Compound & Space group & System & Theory & Remark & Result \\
\hline
rhombohedral alite (C3S) & - & holes & r2SCAN+SOC & - & Seebeck coefficient at 900 K (doping 1e+18 per cm³) 804 μV/K; Seebeck coefficient at 900 K (doping 1e+19 per cm³) 606 μV/K; Seebeck coefficient at 900 K (doping 1e+20 per cm³) 408 μV/K; Seebeck coefficient at 900 K (doping 1e+21 per cm³) 214 μV/K \\
CsBrO3 & R3m & holes & HSE06+SOC & - & Seebeck coefficient at 300 K (doping 1e+18 per cm³) 597 μV/K; Seebeck coefficient at 300 K (doping 1e+19 per cm³) 400 μV/K; Seebeck coefficient at 300 K (doping 1e+20 per cm³) 211 μV/K; Seebeck coefficient at 300 K (doping 1e+21 per cm³) 76 μV/K \\
lutetium orthoaluminate & Imma, #74 & - & r²SCAN & - & electron Frohlich coupling 2.74; electron polaron binding 184 meV; electron polaron mass 1.3 m_e; mean longitudinal polar phonon 64 meV \\
AlVO$_3$ & P2$_1$/m, #11 & - & r2SCAN+U & - & mean phonon frequency (Al) 456 cm-1; mean phonon frequency (V) 302 cm-1; mean phonon frequency (O) 501 cm-1 \\
Sr2SeS & R-3m & - & r2SCAN+rVV10 & without LO-TO splitting & highest zone-center phonon frequency 216 cm⁻¹ \\
Ba$_3$Er$_2$Cu$_2$PtO$_{10}$ & C2/m, #12 & - & r²SCAN & - & highest phonon frequency 654 cm-1; highest longitudinal phonon frequency at gamma 641 cm-1; mean phonon frequency 287 cm-1; Debye temperature of the mean phonon frequency 550 K; widest phonon gap 0 cm-1; zero point energy 53.3 meV/atom \\
Bi$_2$MnTiO$_6$ & R3, #146 & - & r2SCAN+U & - & spontaneous polarisation 109 μC/cm²; switching barrier upper bound 76.2 meV/atom; polar well depth upper bound 29.5 meV/atom; ideal switching field upper bound 30.3 MV/cm; non-polar reference's energy above the crystal 29.5 meV/atom \\
Eu$_7$Cl$_2$F$_{12}$ & P-6, #174 & - & r²SCAN & - & mean on site force constant (Eu) 127 N/m; mean on site force constant (Cl) 55 N/m; mean on site force constant (F) 74 N/m \\
Pb2(SO4)F2 & C2/c & - & r²SCAN & - & vibrational free energy (50 K) 64 meV/atom; vibrational free energy (100 K) 60 meV/atom; vibrational free energy (200 K) 42 meV/atom; vibrational free energy (298 K) 17 meV/atom; vibrational free energy (600 K) -97 meV/atom; vibrational free energy (1000 K) -303 meV/atom \\
TetCP & P2$_1$, #4 & - & r²SCAN & - & elastic constant (C44) 37.7 GPa; elastic constant (C55) 42.8 GPa; elastic constant (C66) 42.3 GPa; elastic constant (C15) 1.0 GPa; elastic constant (C25) 1.8 GPa; elastic constant (C35) 3.7 GPa \\
Ag$_2$NiMnO$_4$ & P2/m, #10 & - & r2SCAN+U & - & rms displacement along one axis at 0 K (Ag) 0.039 Å; rms displacement along one axis at 0 K (Ni) 0.038 Å; rms displacement along one axis at 0 K (Mn) 0.035 Å; rms displacement along one axis at 0 K (O) 0.052 Å \\
Al2Si2O5(OH)4 & P1 & - & r2SCAN and r2SCAN+rVV10 & signs depend on the cell's orientation & Pockels coefficient (r33) -2.99 pm/V; Pockels coefficient (r13) -0.34 pm/V; Pockels coefficient (r52) -0.29 pm/V; Pockels coefficient (r62) -0.21 pm/V; Pockels coefficient (r53) 0.19 pm/V; Pockels coefficient (r63) -0.15 pm/V \\
Ca$_5$MgTe$_6$ & C2/m, #12 & - & r2SCAN+rVV10 & without LO-TO splitting & highest zone-center phonon frequency 234 cm⁻¹ \\
YIr$_4$B$_4$ & P4$_2$/n, #86 & - & HSE06+SOC & - & undoped Seebeck coefficient (a, 300 K) 5 μV/K; undoped Seebeck coefficient (a, 600 K) -4 μV/K; undoped Seebeck coefficient (a, 900 K) -14 μV/K; undoped Seebeck coefficient (c, 300 K) 12 μV/K; undoped Seebeck coefficient (c, 600 K) 17 μV/K; undoped Seebeck coefficient (c, 900 K) 25 μV/K \\
SrCa$_3$Se$_4$ & Cmmm, #65 & at 300 K & r2SCAN+rVV10 & - & frequency below which heat is carried (50%) 61 cm-1; frequency below which heat is carried (90%) 128 cm-1 \\
CsUO3Cl & P21/m & at 300 K & r²SCAN & - & cubic forces at classical thermal displacements percent of harmonic 16; four phonon percent of heat carrying phonons scattering 21; tunnelling percent of conductivity 14 \\
calcium pyrotantalate & C2/m, #12 & - & r²SCAN & - & highest polar longitudinal frequency 950 cm-1 \\
HfZrSi$_2$O$_8$ & I-4m2, #119 & - & r²SCAN & - & mean on site force constant (Hf) 372 N/m; mean on site force constant (Zr) 378 N/m; mean on site force constant (Si) 744 N/m; mean on site force constant (O) 321 N/m \\
ScAlCO & R-3m, #166 & electrons & r2SCAN+SOC & The undoped crystal's own electrons and holes change the coefficient by 10 μV/K or more up to 10¹⁸ per cm³ at 600 K and up to 10¹⁹ at 900 K, and the second set's often at heavier doping and lower temperature too. Those values hang on the gap, and on giving electrons and holes the same relaxation time. r2SCAN usually makes a gap too narrow. HSE06 gives these bands a gap of 1.18 eV & highest power factor over relaxation time (300 K) 16 ×10¹⁰ W/(m K² s); highest power factor over relaxation time (600 K) 38 ×10¹⁰ W/(m K² s); highest power factor over relaxation time (900 K) 54 ×10¹⁰ W/(m K² s) \\
Ca$_6$ZrO$_8$ & Fm-3m, #225 & at 300 K & r²SCAN & - & lattice thermal conductivity 7.5 W/(m K); isotopically pure lattice thermal conductivity 7.6 W/(m K); lattice thermal conductivity in 100 nm grains 4.6 W/(m K); lattice thermal diffusivity 3.2 mm²/s; isochoric heat capacity 2.35 MJ/(m³ K); heat capacity weighted anharmonic linewidth percent of frequency 1.9 \\
SiPN$_3$ & Cc, #9 & - & r²SCAN & signs depend on the cell's orientation & piezoelectric stress coefficient (e11) 0.01 C/m²; piezoelectric stress coefficient (e12) -0.04 C/m²; piezoelectric stress coefficient (e13) 0.01 C/m²; piezoelectric stress coefficient (e15) 0.09 C/m²; piezoelectric stress coefficient (e24) -0.34 C/m²; piezoelectric stress coefficient (e26) 0.00 C/m² \\
CrTeS$_4$ & P2/m, #10 & at 600 K & r2SCAN+rVV10 & - & median free path (heat carriers) 28 nm; median speed (heat carriers) 3.1 km/s; median lifetime (heat carriers) 7.7 ps \\
YNi$_{12}$B$_6$ & R-3m, #166 & - & r²SCAN & - & plasma energy 3.3 eV; root mean square Fermi speed 0.30 ×10⁶ m/s; coupling weighted logarithmic mean phonon energy 26 meV; coupling weighted root mean square phonon energy 35 meV; lambda times mean square phonon energy 320 meV²; phonon energy below which half of lambda lies 25 meV \\
K3VO(CO3)(O2)2 & Cm & - & r²SCAN & signs depend on the cell's orientation & Pockels coefficient (r51) -2.67 pm/V; Pockels coefficient (r11) -2.50 pm/V; Pockels coefficient (r31) -2.17 pm/V; Pockels coefficient (r13) -1.67 pm/V; Pockels coefficient (r42) -1.63 pm/V; Pockels coefficient (r23) -1.57 pm/V \\